Simulation summary

At the DD-PBE0 on HSE06 geometries level, substitutional calcium on the hafnium site complexed with substitutional nitrogen on the oxygen site in baddeleyite-type hafnium oxide (charge +2, spin 1/2, on the O site with 3 Hf at a mean 2.08 Å, about C1 symmetry, nucleus: O with 3 Hf at 2.13 to 2.20 Å and 1 Ca at 2.32 Å, 2.68 Å from the atom with the most spin) shows a ¹⁷O isotropic hyperfine coupling constant of -2.92 MHz, an anisotropic ¹⁷O hyperfine coupling constant b (A∥ = a + 2b) of -3.24 MHz, a ¹⁷O quadrupolar coupling constant C$_Q$ of 1.26 MHz and an integrated spin magnetization in the atom's Voronoi volume of 0.018 electrons.